At the transition-state theory on rev-vdW-DF2//r²SCAN+rVV10 level, the reaction Hf(NEtMe)4 → C12H31HfN4* + H* (by C-H scission; Hf(NEtMe)4 = tetrakis(ethylmethylamido)hafnium) at a full inhibitor layer of (dimethylamino)trimethylsilane (bound by SiMe3(NMe2) → SiC5H14N* + ½ H2; 2.0 per nm²) on W (110), bare (surface cell area 1.48 nm², p = 10 Pa) (remark: not checked against measurements; assumes that the H is carried off; its electronic state is in doubt; the inhibitors move aside, over an unknown barrier; with estimated vibrations) shows a log10 of the net rate per site in s⁻¹, ignoring competing reactions (150 °C) of -14.8, a log10 of the net rate per site in s⁻¹, ignoring competing reactions (250 °C) of -13.4 and a log10 of the net rate per site in s⁻¹, ignoring competing reactions (350 °C) of -12.4.